[r2SCAN+rVV10] (101) face of alpha-cristobalite SiO2 carrying 4.9 hydroxyls per square nanometre as single silanols, surface O atom (bonded to Si, and to Al of the adsorbate; 0.3 Å below the adsorbate-free surface's top heavy atom) beside the adsorbed product of the step O-AlEt2* + NH3 → O-AlEt(NH2)* + C2H6 (earlier: AlEt3 monomer binds at O-H and loses Et as C2H6), θ = 0.61 nm⁻² (remark: the product may have lower forms): bond distance R(O–Si) = 1.58 Å, O–Al(ads) bond length = 1.73 Å